| compound | space group | case | theory | remark | result |
|---|---|---|---|---|---|
| HfAu5 | No. 189 | - | HSE06 hybrid DFT | - | DOS near E_F (about ±0.2 eV) 0.440 states/eV per atom |
| Mg3Zn2O5 | R-3m | at 6 GPa | GW (G₀W₀@r2SCAN) | - | calculated smallest valence-to-conduction band gap at the same k-point 5.604 eV |
| Mg2YAs2 | P-3m1 | - | r2SCAN meta-GGA | - | elastic constant C33 117.4 GPa; elastic constant C44 55.83 GPa; Hill-averaged Poisson ratio 0.248; isotropic aggregate V_P 5.447 km s⁻¹; S-wave velocity of the polycrystalline material 3.151 km s⁻¹; elastic Debye temperature θ_D 370.5 K |
| Rb2HfClBr5 | No. 107 | - | r2SCAN meta-GGA | - | calculated smallest valence-to-conduction band gap at the same k-point 3.603 eV |
| Zr4Sn2CN | No. 164 | - | r2SCAN+SOC | - | cell volume per atom 17.7 A^3/atom |
| Ag2HgSnTeSe3 | No. 8 | - | HSE06 hybrid DFT | doubtful: the gap is so narrow that the bands may be inverted | hole effective mass (harmonic mean over directions) 0.108 m0 |
| VNi6In | No. 123 | - | DFT (PBEsol) | - | cell volume per atom 11.6 A^3/atom |
| Ag2B2SSe3 | C2 | - | r2SCAN+D3(BJ)-ATM | doubtful | hole effective mass (harmonic mean over directions) 0.367 m0 |